DFT results

compound	symmetry	case	functional	remark	result	experiment
BaCaF<sub>2</sub>Cl<sub>2</sub>	R-3m, rhombohedral	1 GPa	DFT (LDA)	-	harmonic mean of the directional hole effective masses 3.685 m₀	-
CsInO<sub>2</sub>	P6<sub>3</sub>/mmc, hexagonal	16 GPa	DFT (r2SCAN)	-	electron effective mass 0.35 m₀	-
KO<sub>3</sub>Cl	R3m, rhombohedral	-	DFT-PBE	-	min. optical phonon freq. at Γ (imag. as negative) 67.97 cm^-1; average ε<sub>∞</sub> 2.300; directionally averaged long-wavelength refractive index 1.516; extraordinary minus ordinary refractive index -0.121	KO3Cl (P21/m): size of the birefringence 0.115 (at 589 nm); KO3Cl (monoclinic, P21/m): refractive index 1.409 (at 589 nm, lower of two listed indices)
YMnGa<sub>3</sub>	P4/mmm, tetragonal	-	DFT-PBE	-	cell parameter a 6.435 Å; unit-cell parameter c 6.504 Å	-
LiMgSb	P4/nmm	-	PET-OMat-S (machine-learned potential)	-	formation energy -0.51 eV per atom	-
NbWMo2S8	P3m1	+1.5% uniaxial strain along [1-100]	GFN1-xTB (tight binding)	-	DOS near E<sub>F</sub> (about ±0.4 eV) 0.238 states/eV per atom; total energy per atom referenced to zero strain 1.723 meV per atom; σ<sub>uniaxial</sub> (tensile > 0) 2.052 GPa	-
Mn2SSe	P-6m2	at 4 GPa	hybrid DFT (HSE06)	-	net magnetization 2.08 μB/atom	-
Si<sub>8</sub>C<sub>3</sub>Ge<sub>5</sub>	Cm, monoclinic	biaxial ε<sub>∥</sub> = -1.2%, (001) plane	DFT-PBEsol	doubtful	total energy per atom referenced to zero strain 3.028 meV per atom	-
Pb<sub>3</sub>TeO<sub>6</sub>	Cmcm, orthorhombic	-	HSE06@PBE	-	calculated minimum direct band gap 2.156 eV	-
Zn<sub>4</sub>Te<sub>2</sub>SSe	C2, monoclinic	C2 atomic arrangement	hybrid DFT (HSE06)	doubtful: it includes the strain energy of another functional's geometry	ΔE vs. Amm2 order -1.990 meV per atom	-
In<sub>3</sub>ScO<sub>6</sub>	R-3, rhombohedral	ordering with R-3 symmetry, 50% of pairs unlike	DFT (LDA)	-	calculated band gap 1.84 eV	-
Fe<sub>7</sub>Ru	P-6m2, hexagonal	16 GPa	DFT-PBEsol	-	atomic volume 9.9 A^3/atom	-